DFT results

At the r2SCAN level, Y2Pd3PtGa4 (space group P-4m2) shows an interband ε_2 at 3 eV of 6.7 and an interband ε_2 at 5 eV of 6.6. According to r2SCAN, tetragonal intermetallic Mg2Rh2Ga (space group P4/mbm, No. 127) has an interband ε_2 at 3 eV of 14 and an interband ε_2 at 5 eV of 7.9.